cobalt nickel oxide CoNiO2 [P2/m], +2.4% biaxial strain in the (001) plane, other dimensions held / DFT-LDA (remark: doubtful) / density of states within about 0.4 eV of the Fermi level: 1.018 states/eV per atom
zirconium titanium tantalum silicide ZrTiTa4Si12 [P2], on the lattice of ZrTiV4Si12 / GGA-PBEsol / density of states within about 0.4 eV of the Fermi level: 0.232 states/eV per atom
barium strontium ruthenium oxide BaSr2Ru3O9 [Cmmm] / GGA-PBE / density of states within about 0.4 eV of the Fermi level: 0.544 states/eV per atom / spin polarisation near the Fermi level: -4.45 % / largest spin moment on one atom: 1.296 μB
ordered Mg7Al0.5Ga0.5 [Amm2] / GGA-PBE / density of states within about 0.4 eV of the Fermi level: 0.337 states/eV per atom
Hg4Sn2S4TeSe [Amm2] / GGA-PBEsol (remark: doubtful) / density of states within about 0.4 eV of the Fermi level: 0.290 states/eV per atom
aluminum vanadium nitride Al3V3N8 [P-6] / AM05 (remark: doubtful) / density of states within about 0.4 eV of the Fermi level: 0.164 states/eV per atom
titanium iridium nickel silicide Ti2IrNiSi2 [Pmn2_1], +1.5% biaxial strain in the (100) plane / GGA-PBEsol / density of states within about 0.4 eV of the Fermi level: 0.651 states/eV per atom / energy relative to the unstrained cell: 5.387 meV/atom / mean in-plane stress, positive in tension: 4.268 GPa
zirconium niobium germanide ZrNbGe2 [Immm] / GGA-PBE / density of states within about 0.4 eV of the Fermi level: 0.487 states/eV per atom
Ti2CN [P-3m1] / GGA-PBEsol / density of states within about 0.4 eV of the Fermi level: 0.289 states/eV per atom
Mn-Fe-Pd-Ni compound MnFe2Pd4Ni5 [Pmm2], +1% biaxial strain in the (001) plane / GGA-PBE / density of states within about 0.4 eV of the Fermi level: 0.768 states/eV per atom / spin polarisation near the Fermi level: -48.93 % / largest spin moment on one atom: 3.632 μB
Au-In-Bi compound Au4In7Bi [Amm2] / RPBE / density of states within about 0.4 eV of the Fermi level: 0.363 states/eV per atom
iron [Im-3m], no spin / DFT-LDA / density of states within about 0.4 eV of the Fermi level: 2.834 states/eV per atom
rhenium molybdenum sulfide ReMo3S8 [P-6m2] / DFT-LDA / density of states within about 0.4 eV of the Fermi level: 0.257 states/eV per atom / largest spin moment on one atom: 0.001 μB
ordered Sn0.5Ge0.5 [Pm] / rSCAN / density of states within about 0.4 eV of the Fermi level: 0.056 states/eV per atom
V5P4Br4 [Cm] / GGA-PBEsol / density of states within about 0.4 eV of the Fermi level: 0.598 states/eV per atom
sodium fluoride NaF2, atomically thin sheet / DFT-LDA / density of states within about 0.4 eV of the Fermi level: 0.210 states/eV per atom
tantalum niobium nitride Ta5NbN6 [Cm], -0.5% biaxial strain in the (010) plane / r2SCAN meta-GGA / density of states within about 0.4 eV of the Fermi level: 0.100 states/eV per atom / energy relative to the unstrained cell: 1.378 meV/atom / mean in-plane stress, positive in tension: -3.514 GPa
sodium ferrite [R-3m], no spin / WC (remark: doubtful) / density of states within about 0.4 eV of the Fermi level: 0.958 states/eV per atom
trivanadium tetrasulfide [P6_3/m], +1.6% uniaxial strain along [11-20] / WC / density of states within about 0.4 eV of the Fermi level: 0.593 states/eV per atom
HfTaMoC3 [P-3m1], at 5 GPa / GGA-PBEsol / density of states within about 0.4 eV of the Fermi level: 0.342 states/eV per atom
titanium monoselenide [Pnma] / r2SCAN meta-GGA / density of states within about 0.4 eV of the Fermi level: 0.549 states/eV per atom
Tl-2201 (Tl-2201) [I4/mmm] / vdW-DF-C09 (remark: doubtful) / density of states within about 0.4 eV of the Fermi level: 0.159 states/eV per atom
Hf2CN [C2/m], -1% uniaxial strain along [100] / GGA-PBE / density of states within about 0.4 eV of the Fermi level: 0.199 states/eV per atom
Ta5NbRu6 [C2/m] / WC / density of states within about 0.4 eV of the Fermi level: 0.841 states/eV per atom
Mo3ReS5Se3 [Pm] / GGA-PBE / density of states within about 0.4 eV of the Fermi level: 0.257 states/eV per atom
hafnium niobium titanium oxide HfNbTi2O8 [Cmm2] / MS2 (remark: doubtful) / density of states within about 0.4 eV of the Fermi level: 0.287 states/eV per atom / spin polarisation near the Fermi level: 68.15 %
hafnium zirconium aluminum carbide Hf3Zr3Al6C10 [P3m1] / GGA-PBEsol / density of states within about 0.4 eV of the Fermi level: 0.091 states/eV per atom
tungsten vanadium oxide WVO4 [P2_1/c] / DFT-LDA / density of states within about 0.4 eV of the Fermi level: 0.612 states/eV per atom / spin polarisation near the Fermi level: 22.74 % / largest spin moment on one atom: 1.364 μB
Au-Co-In compound AuCo9In2 [Cmmm], at 6 GPa / optB88-vdW / density of states within about 0.4 eV of the Fermi level: 1.458 states/eV per atom / spin polarisation near the Fermi level: -75.14 % / largest spin moment on one atom: 1.522 μB
tungsten triselenide [P6/mmm] / GGA-PBE / density of states within about 0.4 eV of the Fermi level: 0.744 states/eV per atom / shear modulus (Hill average): 29.31 GPa / Young's modulus (Hill average): 75.07 GPa / elastic constant C11: 116.9 GPa / elastic constant C12: 30.25 GPa / elastic constant C13: 17.94 GPa
tungsten molybdenum rhenium sulfide W2MoReS8 [P-6m2], +4.5% shear strain between [1-100] and [0001] / DFT-LDA / density of states within about 0.4 eV of the Fermi level: 0.254 states/eV per atom / largest spin moment on one atom: 0.000 μB
Ta3V8W [R3m] / GGA-PBEsol / density of states within about 0.4 eV of the Fermi level: 0.826 states/eV per atom